First-principles data

- strontium silver indium oxide Sr2AgInO4 (space group P4/mmm): DFT (r2SCAN) (remark: doubtful: it includes the strain energy of another functional's geometry) E_f -1.99 eV per atom
- Pt-Fe-Co compound Pt3Fe3Co2 (space group P-4m2): PET-OMat-S (machine-learned potential) E_f -0.12 eV per atom
- sodium thorium copper sulfide NaThCuS3 (space group Cmcm): SevenNet-0 (machine-learned potential) E_f -1.40 eV per atom
- MgZn2O3 (space group P3m1): revPBE+D3 (remark: doubtful: it includes the strain energy of another functional's geometry) E_f -1.78 eV per atom
- Hg4SeSnTe4 (space group R3m): MACE-MPA-0 (machine-learned potential) (remark: doubtful: it includes the strain energy of another functional's geometry) E_f -0.11 eV per atom
- yttrium lead tantalum oxide YPb2TaO6 (space group Pmm2): MACE-MPA-0 (machine-learned potential) E_f -2.46 eV per atom
- C2PbSi (space group P-3m1): PET-OMAD-S (machine-learned potential) (remark: doubtful: it includes the strain energy of another functional's geometry) E_f 1.08 eV per atom
- Cd3SeTe2 (space group P3m1): AM05 (remark: doubtful: it includes the strain energy of another functional's geometry) E_f -0.44 eV per atom
- CN2VZr2 (space group P3m1): r2SCAN+rVV10 (remark: doubtful: it includes the strain energy of another functional's geometry) E_f -1.48 eV per atom
- hexagonal YAlO3 (space group P63/mmc): RPBE (remark: doubtful: it includes the strain energy of another functional's geometry) E_f -3.04 eV per atom; vs observed: YAlO3 (perovskite, Pnma): formation enthalpy = -1813.4 kJ/mol (298 K)
- strontium hafnium tin oxide Sr2HfSnO6 (space group Fm-3m): SevenNet-0 (machine-learned potential) E_f -2.83 eV per atom
- titanium niobium nitride Ti2Nb3N5 (space group C2/m): optB88-vdW (remark: doubtful: it includes the strain energy of another functional's geometry) E_f -1.73 eV per atom
- Co-Cu compound Co7Cu (space group C2/m): MACE-MPA-0 (machine-learned potential) E_f 0.06 eV per atom
- tungsten molybdenum chromium nitride WMo2CrN4 (space group P-3m1): DFT (PBE) (remark: doubtful: it includes the strain energy of another functional's geometry) E_f -0.35 eV per atom
- Ag-Cu-Sn compound Ag5CuSn2 (space group Pmm2): DFT (PBE) (remark: doubtful: it includes the strain energy of another functional's geometry) E_f 0.04 eV per atom
- FLiNb4O5 (space group P4/mmm): DFT (r2SCAN) E_f -2.47 eV per atom
- titanium platinum sulfide TiPtS4 (space group P2/m): DFT (LDA) (remark: doubtful: it includes the strain energy of another functional's geometry) E_f -0.96 eV per atom
- β-BW: optB86b-vdW (remark: doubtful: it includes the strain energy of another functional's geometry) E_f -0.35 eV per atom; vs observed: BW (α, tetragonal Bg α-MoB-type, I41/amd): formation enthalpy = -63 kJ/mol, or -0.326 eV/atom (298 K)
- scandium yttrium nitride Sc2YN3 (space group Immm): DFT (r2SCAN) (remark: doubtful: it includes the strain energy of another functional's geometry) E_f -2.10 eV per atom
- gallium indium nitride Ga5InN6 (space group Cm): PET-OMat-S (machine-learned potential) E_f -0.40 eV per atom
- Mg6S3SeTe2 (space group P3m1): DFT (LDA) (remark: doubtful: it includes the strain energy of another functional's geometry) E_f -1.14 eV per atom
- sulvanite-type Cu3TaS4 (space group P-43m): PET-OMat-S (machine-learned potential) E_f -0.63 eV per atom
- Hg3PbSe2Te2 (space group R3m): DFT (PBE) E_f -0.12 eV per atom
- S3Sb4Te3 (space group Immm): DFT (PBEsol) E_f 0.05 eV per atom
- niobium molybdenum nitride NbMoN2 (space group P4/mmm): DFT (PBE) (remark: doubtful: it includes the strain energy of another functional's geometry) E_f -0.52 eV per atom
- high-temperature tetragonal NbO5P, input structure in space group P4/nmm: DFT (PBEsol) E_f -2.56 eV per atom
- PdPt2Ni9 (space group Cmmm): DFT (PBEsol) (remark: doubtful: it includes the strain energy of another functional's geometry) E_f -0.02 eV per atom
- tungsten vanadium nitride W2VN3 (space group Immm): MACE-MPA-0 (machine-learned potential) (remark: not the ground state) E_f -0.35 eV per atom
- AgAsS2 (space group R-3): DFT (PBEsol) E_f -0.13 eV per atom
- LaO8Si2Ta (space group I-4m2): DFT (PBE) E_f -2.85 eV per atom
- Rh-Co compound RhCo (space group R-3m): DFT (PBE) E_f 0.07 eV per atom
- titanium vanadium oxide TiVO4 (space group Pmn21): DFT (PBE) E_f -2.66 eV per atom